[LAK ΔSCF on r²SCAN geometries] amorphous InGaZnO4, O atom (neighbours Ga at 1.82 Å (which has 4 O), In at 2.10 Å (4 O), In at 2.11 Å (6 O)), defect-free, quenched sample 7 (remark: not checked against measurements; a learned potential made the glass): O 1s binding energy relative to the average for oxygen in the defect-free film = -0.27 eV
[HSE06 ΔSCF on r²SCAN geometries] α-quartz SiO2 (space group P3221, #154), Al_Si-C_O, charge +3, atom: O with 1 C at 1.12 Å, part of the defect (remark: such values missed their lab check): O 1s binding energy shift with respect to the pristine bulk = 6.97 eV
[r²SCAN ΔSCF on HSE06 geometries] Si4O5N2 on (001) silicon, O atom (bonded to 2 Si at 1.64 Å with an angle of 154°; 2.6 Å from the defect's centre; 3.5 Å into the amorphous Si4O5N2 from the interface) at an O vacancy (charge 0; 4.8 Å into the amorphous Si4O5N2 from the interface) in a stack (remark: atoms' shifts narrowly missed their lab check; one small model of the interface): ΔE_B(O 1s) relative to the same atom in the defect-free system = -0.28 eV
[HSE06 ΔSCF on r²SCAN+rVV10 geometries] hydroxylated monoclinic HfO2(-111), with 2.3 terminal OH and 2.3 bridging OH per nm², O atom (in C12H27HfO3; bonded to C and Hf) of the adsorbed product of the step O-H* + Hf(OtBu)4 → O-Hf(OtBu)3* + tBuOH, coverage 0.76 per nm² (remark: not checked against measurements; the product may have lower forms): core-level O 1s binding-energy shift (relative to O bonded to C and Hf in gaseous Hf(OtBu)4) = -0.08 eV
[LAK ΔSCF on r²SCAN geometries] amorphous HfO2 and amorphous SiO2 between TiN(001) electrodes with 1.7 more O per nm², O atom (bonded to 3 Hf at 2.01 to 2.36 Å; 2.8 Å from the defect's centre; 4.3 Å into the amorphous HfO2 from the electrode's outer plane) at C on O's site (2.1 Å into the amorphous HfO2 from the electrode's outer plane) in a stack (remark: atoms' shifts narrowly missed their lab check; one small model of the interface; includes a wider rearrangement of the stack; the shift's zero is unsure by a few tenths of an eV): O 1s core-level shift relative to the mean binding energy 3 to 5.5 Å from the metal in defect-free amorphous HfO2 = -0.30 eV
[r²SCAN ΔSCF on r²SCAN+rVV10 geometries] clean TiN(100), O atom (in C5H9O2; bonded to C, and to Ti of the surface; one of 2 alike) of reacted tBuCOOH (split into C5H9O2 (on Ti) and H (on Ti)), coverage 0.86 per nm² (remark: not checked against measurements; other products may be lower): core-level O 1s binding-energy shift (relative to O bonded to C in gaseous tBuCOOH, after adding the adsorbate-free surface's work function) = -3.11 eV, initial-state part of the O 1s shift (relative to O bonded to C in gaseous tBuCOOH, after adding the adsorbate-free surface's work function) = -0.38 eV, final-state (screening) part of the O 1s shift (relative to O bonded to C in gaseous tBuCOOH, after adding the adsorbate-free surface's work function) = -2.73 eV